Calculated properties

Fe₂VO₃(PO₄) (space group Cm, no. 8)
functional: r2SCAN+U
density-of-states mass of conduction electrons: 4.9 m₀
effective density of states for electrons at room temperature: 2.7e+20 per cm³
energy difference from the first conduction band to the next with the same spin: 0.25 eV
energy separation to the opposite-spin conduction band minimum: 0.21 eV
effective mass of a hole (m*_h): 6.2 m₀
m*_DOS,h: 4.4 m₀

Lu₂O₃ (space group R-3c, no. 167)
functional: r2SCAN meta-GGA
density-of-states mass of conduction electrons: 0.42 m₀
effective density of states for electrons at room temperature: 6.7e+18 per cm³
energy separation between the two lowest conduction bands: 1.74 eV
effective mass of a hole (m*_h): 4.0 m₀
m*_DOS,h: 4.9 m₀
N_v at room temperature: 2.8e+20 per cm³

ThZnPN (space group R-3m)
functional: r2SCAN meta-GGA
density-of-states mass of conduction electrons: 0.66 m₀
effective density of states for electrons at room temperature: 1.3e+19 per cm³
energy separation between the two lowest conduction bands: 0.17 eV
effective mass of a hole (m*_h): 0.62 m₀
m*_DOS,h: 1.4 m₀
N_v at room temperature: 4.1e+19 per cm³

MgAl(HPO₄)(PO₄)·2H₂O (space group P2₁, no. 4)
functional: r2SCAN meta-GGA
density-of-states mass of conduction electrons: 0.51 m₀
effective density of states for electrons at room temperature: 9.1e+18 per cm³
energy separation between the two lowest conduction bands: 1.67 eV
effective mass of a hole (m*_h): 16 m₀
m*_DOS,h: 17 m₀
N_v at room temperature: 1.7e+21 per cm³

C₉H₈ClN₉O₆ (space group P-1, no. 2)
functional: r2SCAN+rVV10
density-of-states mass of conduction electrons: 7.1 m₀
effective density of states for electrons at room temperature: 4.8e+20 per cm³
energy separation between the two lowest conduction bands: 0.00 eV
effective mass of a hole (m*_h): 12 m₀
m*_DOS,h: 10 m₀
N_v at room temperature: 8.4e+20 per cm³

Fr₂KYbF₆ (space group Fm-3m, no. 225)
functional: r2SCAN meta-GGA
density-of-states mass of conduction electrons: 23 m₀
effective density of states for electrons at room temperature: 2.8e+21 per cm³
energy difference from the first conduction band to the next with the same spin: 3.73 eV
energy separation to the opposite-spin conduction band minimum: 3.74 eV
m*_DOS,h: 41 m₀
N_v at room temperature: 6.6e+21 per cm³

Rb₂SrCaF₆ (space group P2₁/c, no. 14)
functional: r2SCAN meta-GGA
density-of-states mass of conduction electrons: 0.52 m₀
effective density of states for electrons at room temperature: 9.4e+18 per cm³
energy separation between the two lowest conduction bands: 1.68 eV
effective mass of a hole (m*_h): 18 m₀
m*_DOS,h: 29 m₀
N_v at room temperature: 4e+21 per cm³

Ba2RhO5 (space group Pnma)
functional: r2SCAN meta-GGA
density-of-states mass of conduction electrons: 11 m₀
effective density of states for electrons at room temperature: 9.4e+20 per cm³
energy difference from the first conduction band to the next with the same spin: 0.00 eV
effective mass of a hole (m*_h): 9.3 m₀
m*_DOS,h: 8.9 m₀
N_v at room temperature: 6.7e+20 per cm³

ZnInAsTe (space group R3m, no. 160)
functional: r2SCAN+rVV10
density-of-states mass of conduction electrons: 0.058 m₀
effective density of states for electrons at room temperature: 3.5e+17 per cm³
energy separation between the two lowest conduction bands: 1.36 eV
effective mass of a hole (m*_h): 0.48 m₀
m*_DOS,h: 1.4 m₀
N_v at room temperature: 4.3e+19 per cm³

Nd₄Ga₂O₉ (space group P2₁/c, no. 14)
functional: r2SCAN meta-GGA
density-of-states mass of conduction electrons: 0.49 m₀
effective density of states for electrons at room temperature: 8.5e+18 per cm³
energy separation between the two lowest conduction bands: 0.86 eV
effective mass of a hole (m*_h): 6.6 m₀
m*_DOS,h: 6.0 m₀
N_v at room temperature: 3.7e+20 per cm³

Rb₂MoS₄ (space group Pnma, no. 62)
functional: r2SCAN+rVV10
density-of-states mass of conduction electrons: 1.2 m₀
effective density of states for electrons at room temperature: 3.3e+19 per cm³
energy separation between the two lowest conduction bands: 0.12 eV
effective mass of a hole (m*_h): 1.7 m₀
m*_DOS,h: 2.3 m₀
N_v at room temperature: 8.6e+19 per cm³

Na₂Mn₂Br₇ (space group C2/m, no. 12)
functional: r2SCAN+U+rVV10
density-of-states mass of conduction electrons: 1.1 m₀
effective density of states for electrons at room temperature: 2.7e+19 per cm³
energy difference from the first conduction band to the next with the same spin: 4.76 eV
energy separation to the opposite-spin conduction band minimum: 3.19 eV
effective mass of a hole (m*_h): 2.2 m₀
m*_DOS,h: 2.8 m₀

LaAlGeO₅ (space group C2/c, no. 15)
functional: r2SCAN meta-GGA
density-of-states mass of conduction electrons: 0.44 m₀
effective density of states for electrons at room temperature: 7.2e+18 per cm³
energy separation between the two lowest conduction bands: 0.70 eV
effective mass of a hole (m*_h): 3.9 m₀
m*_DOS,h: 6.2 m₀
N_v at room temperature: 3.9e+20 per cm³

Sr3P2F (space group C2/c)
functional: r2SCAN+rVV10
density-of-states mass of conduction electrons: 3.2 m₀
effective density of states for electrons at room temperature: 1.4e+20 per cm³
energy separation between the two lowest conduction bands: 0.28 eV
effective mass of a hole (m*_h): 2.7 m₀
m*_DOS,h: 3.7 m₀
N_v at room temperature: 1.8e+20 per cm³

C₂H₇O₂N₃ (space group P-1, no. 2)
functional: r2SCAN+rVV10
density-of-states mass of conduction electrons: 3.9 m₀
effective density of states for electrons at room temperature: 2e+20 per cm³
energy separation between the two lowest conduction bands: 0.24 eV
effective mass of a hole (m*_h): 4.3 m₀
m*_DOS,h: 6.1 m₀
N_v at room temperature: 3.8e+20 per cm³

Ca₃Ce₂PuP₆ (space group C2/m, no. 12)
functional: r2SCAN meta-GGA
density-of-states mass of conduction electrons: 13 m₀
effective density of states for electrons at room temperature: 1.2e+21 per cm³
energy difference from the first conduction band to the next with the same spin: 0.04 eV
effective mass of a hole (m*_h): 1.6 m₀
m*_DOS,h: 1.5 m₀
N_v at room temperature: 4.6e+19 per cm³

Rb₂GaVF₆ (space group R-3m, no. 166)
functional: r2SCAN+U
density-of-states mass of conduction electrons: 16 m₀
effective density of states for electrons at room temperature: 1.7e+21 per cm³
energy difference from the first conduction band to the next with the same spin: 1.75 eV
energy separation to the opposite-spin conduction band minimum: 1.20 eV
effective mass of a hole (m*_h): 47 m₀
m*_DOS,h: 21 m₀

Li₄PbFeO₆ (space group C2, no. 5)
functional: r2SCAN+U
density-of-states mass of conduction electrons: 4.6 m₀
effective density of states for electrons at room temperature: 2.4e+20 per cm³
energy difference from the first conduction band to the next with the same spin: 1.25 eV
effective mass of a hole (m*_h): 4.0 m₀
m*_DOS,h: 4.4 m₀
N_v at room temperature: 2.4e+20 per cm³

C₃₀H₂₆F₈N₄O₂ (space group P-1, no. 2)
functional: r2SCAN+rVV10
density-of-states mass of conduction electrons: 12 m₀
effective density of states for electrons at room temperature: 1.1e+21 per cm³
energy separation between the two lowest conduction bands: 0.20 eV
effective mass of a hole (m*_h): 11 m₀
m*_DOS,h: 7.8 m₀
N_v at room temperature: 5.5e+20 per cm³

PtRhSnO₆ (space group P4₂nm, no. 102)
functional: r2SCAN meta-GGA
density-of-states mass of conduction electrons: 13 m₀
effective density of states for electrons at room temperature: 1.2e+21 per cm³
energy difference from the first conduction band to the next with the same spin: 0.00 eV
effective mass of a hole (m*_h): 6.7 m₀
m*_DOS,h: 11 m₀
N_v at room temperature: 9.2e+20 per cm³

Sr2ScUS6 (space group P21/c)
functional: r2SCAN meta-GGA
density-of-states mass of conduction electrons: 4.2 m₀
effective density of states for electrons at room temperature: 2.1e+20 per cm³
energy difference from the first conduction band to the next with the same spin: 0.00 eV
m*_DOS,h: 28 m₀
N_v at room temperature: 3.8e+21 per cm³
energy separation to the next valence band of the same spin: 0.00 eV

Na2PbVBr6 (space group R3)
functional: r2SCAN+U+rVV10
density-of-states mass of conduction electrons: 1.8 m₀
effective density of states for electrons at room temperature: 6e+19 per cm³
energy difference from the first conduction band to the next with the same spin: 0.17 eV
energy separation to the opposite-spin conduction band minimum: 0.45 eV
effective mass of a hole (m*_h): 6.7 m₀
m*_DOS,h: 6.9 m₀

K₃Mg₂CdCl₉ (space group P-3m1, no. 164)
functional: r2SCAN+rVV10
density-of-states mass of conduction electrons: 0.40 m₀
effective density of states for electrons at room temperature: 6.3e+18 per cm³
energy separation between the two lowest conduction bands: 1.80 eV
effective mass of a hole (m*_h): 1.9 m₀
m*_DOS,h: 7.4 m₀
N_v at room temperature: 5e+20 per cm³

KY(SO₄)₂ (space group P-3, no. 147)
functional: r2SCAN meta-GGA
density-of-states mass of conduction electrons: 4.8 m₀
effective density of states for electrons at room temperature: 2.7e+20 per cm³
energy separation between the two lowest conduction bands: 0.13 eV
effective mass of a hole (m*_h): 9.6 m₀
m*_DOS,h: 19 m₀
N_v at room temperature: 2.2e+21 per cm³

Ba₂PbAs₂O₆ (space group R-3m, no. 166)
functional: r2SCAN meta-GGA
density-of-states mass of conduction electrons: 3.6 m₀
effective density of states for electrons at room temperature: 1.7e+20 per cm³
energy separation between the two lowest conduction bands: 0.01 eV
effective mass of a hole (m*_h): 2.2 m₀
m*_DOS,h: 9.0 m₀
N_v at room temperature: 6.8e+20 per cm³

LiBaBiS₃ (space group Pnma, no. 62)
functional: r2SCAN meta-GGA
density-of-states mass of conduction electrons: 0.90 m₀
effective density of states for electrons at room temperature: 2.1e+19 per cm³
energy separation between the two lowest conduction bands: 0.00 eV
effective mass of a hole (m*_h): 0.48 m₀
m*_DOS,h: 0.76 m₀
N_v at room temperature: 1.7e+19 per cm³

LaBiO₄ (space group P2₁/c, no. 14)
functional: r2SCAN meta-GGA
density-of-states mass of conduction electrons: 0.60 m₀
effective density of states for electrons at room temperature: 1.2e+19 per cm³
energy separation between the two lowest conduction bands: 1.23 eV
effective mass of a hole (m*_h): 3.5 m₀
m*_DOS,h: 4.7 m₀
N_v at room temperature: 2.6e+20 per cm³

Sr₃Fe₂O₅ (space group Cmmm, no. 65)
functional: r2SCAN+U
density-of-states mass of conduction electrons: 1.4 m₀
effective density of states for electrons at room temperature: 4.1e+19 per cm³
energy difference from the first conduction band to the next with the same spin: 0.91 eV
effective mass of a hole (m*_h): 1.8 m₀
m*_DOS,h: 6.7 m₀
N_v at room temperature: 4.3e+20 per cm³

LiBa₂AgP₂ (space group P-6m2, no. 187)
functional: r2SCAN+rVV10
density-of-states mass of conduction electrons: 1.5 m₀
effective density of states for electrons at room temperature: 4.7e+19 per cm³
energy separation between the two lowest conduction bands: 0.05 eV
effective mass of a hole (m*_h): 0.32 m₀
m*_DOS,h: 0.63 m₀
N_v at room temperature: 1.2e+19 per cm³

Cs₃Rb₃VBr₈ (space group R-3m, no. 166)
functional: r2SCAN+U+rVV10
density-of-states mass of conduction electrons: 0.30 m₀
effective density of states for electrons at room temperature: 4.1e+18 per cm³
energy difference from the first conduction band to the next with the same spin: 0.47 eV
energy separation to the opposite-spin conduction band minimum: 0.10 eV
effective mass of a hole (m*_h): 18 m₀
m*_DOS,h: 13 m₀

C₁₃H₇Cl₂FO₂ (space group P2₁, no. 4)
functional: r2SCAN+rVV10
density-of-states mass of conduction electrons: 5.2 m₀
effective density of states for electrons at room temperature: 3e+20 per cm³
energy separation between the two lowest conduction bands: 0.01 eV
effective mass of a hole (m*_h): 22 m₀
m*_DOS,h: 9.7 m₀
N_v at room temperature: 7.6e+20 per cm³

VO₂ (space group P4/ncc, no. 130)
functional: r2SCAN+U
density-of-states mass of conduction electrons: 9.5 m₀
effective density of states for electrons at room temperature: 7.3e+20 per cm³
energy difference from the first conduction band to the next with the same spin: 0.00 eV
effective mass of a hole (m*_h): 3.1 m₀
m*_DOS,h: 5.9 m₀
N_v at room temperature: 3.6e+20 per cm³